Computed values

Crystal & Space group & Method & Remark & Result \\
\hline
K₂NaAs & F4̄3m, no. 216 & DFT (PBEsol) & - & hole effective mass (harmonic mean over directions) 0.278 m_0; shear modulus (VRH average) 7.62 GPa; Hill-averaged Young's modulus 20.14 GPa; second-order elastic constant C11 27.19 GPa; second-order elastic constant C12 14.59 GPa \\
Ag₂FeSiS₄ & Fmm2, no. 42 & HSE06 hybrid DFT & doubtful & hole effective mass (harmonic mean over directions) 0.964 m_0 \\